Crystal	Space group	Theory	Remark	Formation energy per atom [eV atom⁻¹]
W3Al	Pm-3n	LDA	-	-0.09
NaRhTe2	P-3m1	LAK	doubtful: it includes the strain energy of another functional's geometry	-0.66